Computed values

* Cs2BaCaZnSe4 [Cm]: r²SCAN mean high-frequency relative permittivity 4.113, directionally averaged long-wavelength refractive index 2.028
* Ba2TiOS3 [Immm], lattice parameters set to Ba2HfOS3 values: r²SCAN (remark: doubtful) mean high-frequency relative permittivity 6.953, directionally averaged long-wavelength refractive index 2.637
* digallium pentatelluride (Ga2Te5) [I4/m], uniaxially strained by +2.4% along [001]: PBEsol (remark: doubtful) mean high-frequency relative permittivity 17.01, directionally averaged long-wavelength refractive index 4.125
* Rb2Ra2SO2 [C2/m]: PBEsol (remark: doubtful) mean high-frequency relative permittivity 3.878, directionally averaged long-wavelength refractive index 1.969
* ordered Mg0.2Cd0.2Zn0.6Se [Imm2]: PBEsol (remark: doubtful) mean high-frequency relative permittivity 6.904, directionally averaged long-wavelength refractive index 2.627
* Rb2HfBrI5 [I4mm]: PBEsol mean high-frequency relative permittivity 4.323, directionally averaged long-wavelength refractive index 2.079, n_e − n_o -0.047
* TlPbBr3 [R3c]: r²SCAN mean high-frequency relative permittivity 4.401, directionally averaged long-wavelength refractive index 2.098
* ordered AgBr0.2I0.8 [I4/mmm], under biaxial strain of +1% in the (110) plane: r²SCAN mean high-frequency relative permittivity 6.149, directionally averaged long-wavelength refractive index 2.480
* ordered Ba0.5Sr0.5Al2O4 [P-31m]: PBEsol mean high-frequency relative permittivity 3.155, directionally averaged long-wavelength refractive index 1.776, n_e − n_o -0.029
* CdHfF6 [Fm-3m]: PBEsol mean high-frequency relative permittivity 2.123, directionally averaged long-wavelength refractive index 1.457, n_e − n_o 0.000
* rubidium zinc antimonide RbZnSb [P-6m2]: PBEsol (remark: doubtful) mean high-frequency relative permittivity 14.59, directionally averaged long-wavelength refractive index 3.819
* sodium lithium beryllium sulfide NaLiBeS2 [Ima2]: r²SCAN+D3(BJ) mean high-frequency relative permittivity 3.967, directionally averaged long-wavelength refractive index 1.992
* In3AlP4 [I-42m], -0.8% biaxial strain in the (100) plane: PBEsol (remark: doubtful) mean high-frequency relative permittivity 10.23, directionally averaged long-wavelength refractive index 3.199
* LiHg2BSe4 [I-4]: r²SCAN (remark: doubtful) mean high-frequency relative permittivity 8.422, directionally averaged long-wavelength refractive index 2.902
* ordered Al0.5In0.5P0.75Sb0.25 [Pmm2]: PBEsol (remark: doubtful) mean high-frequency relative permittivity 10.93, directionally averaged long-wavelength refractive index 3.306
* cesium lithium lanthanum iodide CsLi2LaI6 [R3]: PBEsol mean high-frequency relative permittivity 4.129, directionally averaged long-wavelength refractive index 2.032, n_e − n_o -0.024
* Li4CuNBrCl [Imm2], under biaxial strain of +1% in the (010) plane: PBEsol (remark: doubtful) mean high-frequency relative permittivity 4.552, directionally averaged long-wavelength refractive index 2.134
* Mg3Hg3Se2S4 [Cm]: PBEsol (remark: doubtful) mean high-frequency relative permittivity 6.792, directionally averaged long-wavelength refractive index 2.606
* HfZrO4 [P-4m2], 1 + 1 superlattice: r²SCAN mean high-frequency relative permittivity 4.902, directionally averaged long-wavelength refractive index 2.214, n_e − n_o -0.120
* ZnInGaSe3Te [P1]: r²SCAN+D4 mean high-frequency relative permittivity 7.164, directionally averaged long-wavelength refractive index 2.677
* Ba2SeS2 [Cmc21]: PBEsol mean high-frequency relative permittivity 7.213, directionally averaged long-wavelength refractive index 2.686
* Ca2In2O5 [I-42m]: HLE16 mean high-frequency relative permittivity 3.468, directionally averaged long-wavelength refractive index 1.862, n_e − n_o 0.062
* Sc2ZnGeN4 [I-4], under biaxial strain of +1.6% in the (110) plane: r²SCAN+D3(BJ)-ATM mean high-frequency relative permittivity 6.101, directionally averaged long-wavelength refractive index 2.470
* calcium strontium tungsten oxide Ca2SrWO6 [C2/m]: r²SCAN mean high-frequency relative permittivity 3.955, directionally averaged long-wavelength refractive index 1.989
* intermetallic MgHfIrTl [F-43m]: PBEsol (remark: doubtful) mean high-frequency relative permittivity 21.82, directionally averaged long-wavelength refractive index 4.671
* Zn3CdAl4As4O4 [P1]: PBEsol (remark: doubtful) mean high-frequency relative permittivity 9.428, directionally averaged long-wavelength refractive index 3.071
* cadmium mercury zinc selenide Cd2HgZn3Se6 [P3m1], lattice parameters set to Cd2HgZn3S6 values: PBEsol (remark: doubtful) mean high-frequency relative permittivity 8.362, directionally averaged long-wavelength refractive index 2.892
* NaAgGe2H6 [Pm]: r²SCAN mean high-frequency relative permittivity 4.337, directionally averaged long-wavelength refractive index 2.082
* Sc2SbAsSe6 [Pm]: r²SCAN (remark: doubtful) mean high-frequency relative permittivity 11.71, directionally averaged long-wavelength refractive index 3.422
* GeSe2O6 [P21/c]: r²SCAN+D3(BJ) mean high-frequency relative permittivity 3.382, directionally averaged long-wavelength refractive index 1.839
* Sc2Al2GeO8 [C2/m]: r²SCAN mean high-frequency relative permittivity 3.673, directionally averaged long-wavelength refractive index 1.917
* NaAg2ScCl6 [R-3], +2% uniaxial strain along [1-100], other dimensions held: r²SCAN+D3(BJ) mean high-frequency relative permittivity 3.399, directionally averaged long-wavelength refractive index 1.844